DFT results

Si–Si bond-breaking reaction between liquid water and an edge Si(OH)$_2$-Si unit of the H-saturated Si10 cage representing a silicon (100) facet, in neat water with 3 additional explicit waters, direct route without adduct formation by LC-ωPBE-D3(BJ)/SMD//B3LYP-D4 (remark: this method missed its lab check; the change with temperature is unreliable) → log10 k (Eyring, per bond, k in s⁻¹, 80 °C, pure water) -0.6, log10 k (Eyring, per bond, k in s⁻¹, 160 °C, pure water) 0.3
amorphous In-Ga-Zn-O (In:Ga:Zn = 1:1:4), O vacancy holding one H (charge 0; with one electron trapped on metals) by LAK on r²SCAN geometries (remark: not checked against measurements; a learned potential made the glass; such forms are almost never the stable ones; some sites may ionize in a larger cell) → standard deviation of the full EPR spectrum due to In, Ga and H hyperfine coupling, averaged over 4 sites 100.0 mT, rms width of the whole ESR spectrum from In, Ga and H hyperfine splittings (smallest of 4 sites) 5.4 mT, rms width of the whole ESR spectrum from In, Ga and H hyperfine splittings (largest of 4 sites) 264.7 mT, standard deviation (1σ) across 4 sites of the overall rms ESR linewidth from In, Ga and H hyperfine coupling 114.1 mT
ethylenediamine-mediated hydrolysis of the Si–O linkage in the SiO$_2$ model compound SiF$_3$-OSi(OH)$_3$ under aqueous conditions, 3 additional explicit H₂O, etchant at 1 mol L⁻¹, associative reaction path by ωB97M-V/SMD//B3LYP-D4 (remark: this method missed its lab check) → ΔG‡ at 25 °C (maximum rise in G from the reactants or any prior minimum) 38.9 kJ mol⁻¹, log₁₀(k$_{TST}$/s⁻¹) per bond (25 °C, [etchant] = 1 M) 6.0
the aqueous cleavage of the Si-Br bond of SiH3-Br by acid hydrolysis with H3O⁺, 3 further explicit waters, etchant at 1 mol/L, associative path by r²SCAN-D4/SMD//B3LYP-D4 (remark: this method missed its lab check; probably too high, as the hydronium must stay beside the bond) → ΔG of the reactant complex vs. separated reactants (25 °C) 32.9 kJ mol⁻¹, free energy of the adduct intermediate relative to the isolated reactants at 25 °C 42.8 kJ mol⁻¹, free energy of the second transition state (Si–Br bond breaking and hydrogen transfer) with respect to the isolated reactants at 25 °C 45.7 kJ mol⁻¹, relative Gibbs energy of the post-reaction complex (25 °C, separated reactants as zero) 28.0 kJ mol⁻¹